First-principles data

With r²SCAN, we obtain for SrLaCu3 (Cmcm) a g(EF) of 0.68 per eV per atom.
Calculations on Hf5Mn4Rh (P4/mmm, tetragonal) with r²SCAN yield a g(EF) of 0.71 per eV per atom.
Calculations on Li2AgUSe4 (P2/m, monoclinic) with r²SCAN yield a g(EF) of 0.42 per eV per atom.
Calculations on HfAuZn (P-6m2, hexagonal) with r²SCAN yield a g(EF) of 0.60 per eV per atom.
Calculations on ScPd2Al (P4/mmm, tetragonal) with r²SCAN yield a g(EF) of 0.48 per eV per atom.
Calculations on Ni12Sn3Ge (P4/mmm, tetragonal) with r²SCAN yield a g(EF) of 0.43 per eV per atom.
Calculations on HfNi5Ge (P4/mmm, tetragonal) with r²SCAN yield a g(EF) of 0.22 per eV per atom.
Calculations on TbMgCo4 (F-43m, cubic) with r²SCAN yield a g(EF) of 1.08 per eV per atom.
Calculations on NiPd3 (P63/mmc, hexagonal) with r²SCAN yield a g(EF) of 0.83 per eV per atom.
With r²SCAN, we obtain for La2Ni4PdSi3 (P-4m2, tetragonal) a g(EF) of 0.71 per eV per atom.
Calculations on LaAuGa3 (Cmcm) with r²SCAN yield a g(EF) of 0.36 per eV per atom.
With r²SCAN, we obtain for ErPt2Si2 (I4/mmm) a g(EF) of 0.52 per eV per atom.
With r²SCAN, we obtain for La11Ni4In9 (Cmmm, orthorhombic) a g(EF) of 0.61 per eV per atom.
Calculations on Ti2Pd5 (C2/c, monoclinic) with r²SCAN yield a g(EF) of 0.71 per eV per atom.
Calculations on Y2Cu3ZnGe4 (P-4m2, tetragonal) with r²SCAN yield a g(EF) of 0.22 per eV per atom.
With r²SCAN, we obtain for Sc2SbSe (Pmmn) a g(EF) of 0.44 per eV per atom.
With r²SCAN, we obtain for Ti4MnPd15 (P4/mmm, tetragonal) a g(EF) of 0.22 per eV per atom.
With r²SCAN, we obtain for Y2MgNi (P4/mmm, tetragonal) a g(EF) of 0.67 per eV per atom.
With r2SCAN+U, we obtain for Sr2Ti2O5 (Pbam, orthorhombic) a g(EF) of 0.011 per eV per atom.
Calculations on Sc6Ga2CO (Fm-3m, cubic) with r²SCAN yield a g(EF) of 0.44 per eV per atom.
With r²SCAN, we obtain for La6CN2F3 (C2/m, monoclinic) a g(EF) of 0.36 per eV per atom.
Calculations on La3Ni2Rh4 (P-1, triclinic) with r²SCAN yield a g(EF) of 0.59 per eV per atom.
With r²SCAN, we obtain for Sc2IrZn16 (R3m) a g(EF) of 0.40 per eV per atom.
Calculations on Sr5Ga6 (Cmmm, orthorhombic) with r²SCAN yield a g(EF) of 0.67 per eV per atom.